First-principles data

Crystal  System  Theory  Remark  Result
a Si vacancy near the interface of HfO2/SiO2 on Si(001)  7.2 Å into the Si from interface 1, the upper (001) face of Si against SiO2, at a site bonded to 4 Si  DFT (r2SCAN)  one site in one model; a nearby site is lower; a lower state of another sort isn't counted; the defect moves or rebonds away from this site; the same calculation in HSE06 missed its lab check  transition level above valence band of Si (0/-1) 0.36 eV
N on Si's site near the interface of nitrided SiO2 on Si(001)  distance from interface 1 into the Si: 7.6 Å  TASK  one site in one model; the same calculation in HSE06 missed its lab check  transition level above valence band of Si (+1/0) 0.06 eV; transition level above valence band of Si (0/-1) 0.77 eV
Pt on Si's site near the interface of Si3N4 on Si(001)  3.9 Å into the Si from interface 1  HISS  one site in one model; one charge is only metastable  transition level above valence band of Si (+2/+1) -0.04 eV; transition level above valence band of Si (-1/-2) 1.65 eV
N replacing one Si atom near the interface of the Si2N2O/Si(001) stack after H addition  distance from interface 1 into the Si: 3.9 Å  DFT (r2SCAN)  one site in one model; includes a wider rearrangement of the stack; an unsure charge correction; the same calculation in HSE06 missed its lab check  transition level above valence band of Si (+1/0) 0.74 eV
O vacancy close to the Si(001)/Si4O5N2 interface  4.8 Å from interface 2 in a-Si4O5N2, coordinated by 2 Si  HISS  one site in one model; one charge is only metastable; its rebonding leaves an atom further out short of a bond; not converged with the cell's size; the same calculation in HSE06 missed its lab check  transition level above valence band of Si (+2/0) -0.03 eV
O vacancy complexed with NH near the HfO2-Si(001) interface  0.3 Å inside the amorphous HfO2 layer from interface 1, the top (001) Si face  DFT (r2SCAN)  one site in one model; one charge is only metastable; the passivant doesn't stay bonded at the defect; its rebonding leaves an atom further out short of a bond; the same calculation in HSE06 missed its lab check  transition level above valence band of Si (0/-1) 2.19 eV
near-interfacial V_Si center in an Al2O3-on-Si(001) stack  on the Si side, 8.6 Å from interface 1 (Al2O3 on the top (001) face of Si), site with 4 Si nearest neighbors  DFT (r2SCAN)  one site in one model; one charge is only metastable; a nearby site is lower; a lower state of another sort isn't counted; the same calculation in HSE06 missed its lab check  transition level above valence band of Si (+2/+1) -0.43 eV